* KGaF4 (Pnma): DFT-r2SCAN calculated least direct gap 6.53 eV
* BaAu3Ga (P4/nmm): DFT-r2SCAN wavelength (dip in reflectance) 580 nm, reflectance (dip in reflectance) 42 %
* trigonal SrAl2C2 (P-3m1, #164): DFT-r2SCAN hole mass (in the ab plane) 0.66 m_e, hole mass (along c) 1.4 m_e
* Ba2IrPtSn4 (Amm2): DFT-r2SCAN states at the Fermi level 0.41 per eV per atom